Calculated properties

Compound; Symmetry; Case; Method; Surface energy γ [J m-2]
SiTe₂O₈; P2/c, no. 13; (010) surface; DFT-r2SCAN; 1.1